| formula | symmetry | method | formation energy [eV per atom] |
|---|---|---|---|
| InAsTe3 | No. 14 | HSE06 | -0.09 |